First-principles data

Q: What does r²SCAN give for monoclinic FePdPt₃ (Cm, No. 8)?
A: The energy of formation is -0.19 eV per atom.

Q: What does HSE06 give for Au substituting for Ag in Ba3Ag2 (R-3) (1 in 12)?
A: The density of states within about 0.4 eV of the Fermi level is 0.847 states/eV per atom.

Task: estimate the r²SCAN result for calcium incorporated on the yttrium sublattice (Ca_{Y}) in monoclinic LaYGe₃ (C2/c, No. 15) (site fraction 1/6).
Answer: density of states within about 0.4 eV of the Fermi level 0.477 states/eV per atom

Task: estimate the TM result for tetragonal V₃Pd₂ (I4/mmm, No. 139).
Answer: density of states within about 0.4 eV of the Fermi level 0.900 states/eV per atom